Computed values

DFT-HSE06 run on In2SnSrZn [I4mm], (100)-oriented surface, 9.5 Å thick (remark: doubtful: it includes the strain energy of another functional's geometry) finished: surface energy = 0.53 J/m2
DFT-r2SCAN run on AlCrFe2 [P4/mmm], (110)-oriented surface, 7.8 Å thick (remark: doubtful) finished: surface energy = 1.82 J/m2